Formula & Symmetry & System & Functional & Remark & Result \\
\hline
wurtzite gallium nitride & P6$_3$mc, No. 186 & nitrogen-nitrogen pair ($\mathrm{N_{i}}$–$\mathrm{N_{i}}$), charge 0, atom: Ga with 5 N at 1.98 to 2.04 Å, 2.0 Å from the defect & r2SCAN & - & ground-state partial charge on gallium from Bader analysis 1.68 e; change in Ga Bader charge relative to the perfect crystal 0.07 e \\
amorphous InGaZnO$_4$ with 6.9 OH groups/nm² & - & surface Ga atom (bonded to H and 3 O; 0.9 Å below the adsorbate-free surface's top heavy atom) beside reacted trisilylamine (split into H8NSi3 (on O) and H (on Ga)), adsorbate coverage of 0.86 per nm² & r2SCAN on r2SCAN+rVV10 geometries & one small patch, and a learned potential made the glass; the surface is metastable, as it has a lower form; other products may be lower & initial-state Bader charge of Ga (no core hole) 1.64 e; QTAIM charge of Ga in the presence of the core hole, including the hole's charge 2.02 e \\